Calculated properties

1. Co2InCu (space group Cm): DFT-PBEsol energy of formation 0.21 eV/atom
2. W2Mo2SSe7 (space group #156), -0.5% isotropic strain within the (0001) plane: PBE+D3(BJ) lattice constant a 3.246 Å, lattice constant c 25.41 Å, density 8.195 g/cm³, mean distance to the nearest neighbour 2.508 Å, shortest distance from W to its first shell of neighbours 2.419 Å, longest distance from W to its first shell of neighbours 2.537 Å